Computed values

[r²SCAN+rVV10] clean RuAl(110), etch step CCl4(g) → CCl3 (on 1 Ru) + Cl (on 1 Ru), where the CCl3 is held only through its Cl, with no bond from its C to the surface (CCl4 breaking its C-Cl bond), 1.00 nm² slab cell (remark: r2SCAN+rVV10's magnetism here may be an artefact): Cl-C separation at the saddle point (bond broken in the reaction) = 2.47 angstrom, lower bound on the magnitude of the transition-state imaginary frequency = 115 cm⁻¹
[r²SCAN+rVV10] clean β-Si3N4(10-10) surface, etch step CH3Cl(g) → CH3 (on 1 N) + Cl (on 1 Si), with the surface's N-Si parted (CH3Cl breaking its C-Cl bond), A_cell = 1.32 nm²: scissile Cl–C bond length in the transition structure = 2.32 angstrom, TS imaginary frequency (lower bound) = 399 cm⁻¹
[r²SCAN+rVV10] bare Cu(111) surface, etch step CCl4(g) → CCl3 (on 3 Cu) + Cl (on 3 Cu), where the CCl3 is held only through its Cl, with no bond from its C to the surface (CCl4 breaking its C-Cl bond), 0.88 nm² slab cell: Cl-C separation at the saddle point (bond broken in the reaction) = 2.08 angstrom, lower bound on the magnitude of the transition-state imaginary frequency = 160 cm⁻¹
[r²SCAN+rVV10] pristine monoclinic HfO2(-111), etch step CCl4(g) → CCl3 (near the surface, with no covalent bond to it) + Cl (on 1 Hf), where the CCl3 is held as a cation (CCl4 breaking its C-Cl bond), 1.31 nm² slab cell (remark: the saddle may be that of another motion): Cl-C separation at the saddle point (bond broken in the reaction) = 2.91 angstrom, lower bound on the magnitude of the transition-state imaginary frequency = 28 cm⁻¹
[r²SCAN+rVV10] bare Re(0001), etch step CCl4(g) → CCl3 (on 2 Re) + Cl (on 3 Re), where the CCl3 is held only through its Cl, with no bond from its C to the surface (CCl4 breaking its C-Cl bond), 1.05 nm² cell: Cl-C separation at the saddle point (bond broken in the reaction) = 2.20 angstrom, lower bound on the magnitude of the transition-state imaginary frequency = 89 cm⁻¹